DFT-HSE06 gives Dy$_3$SbO$_6$ (I2$_1$3) (remark: 4f levels left out) a calculated direct band gap of 3.47 eV and a calculated band-gap energy (incl. SOC) of 3.46 eV.
r2SCANh gives Ca$_{10}$In$_2$O$_{13}$ (P-1) a calculated direct band gap of 4.77 eV, a ρ$_{calc}$ of 4.04 g/cc and an energy above the convex hull of competing phases of 35 meV/atom.
DFT-HSE06 predicts that In2Ga3AlAs6 (P1) has a calculated direct band gap of 1.24 eV and a calculated band-gap energy (incl. SOC) of 1.13 eV.
HSE06+D3 predicts that Mg$_3$RuI$_8$ (P-3m1) has a calculated direct band gap of 2.91 eV, a ρ$_{calc}$ of 5.37 g/cc and an energy above the convex hull of competing phases of -5 meV/atom.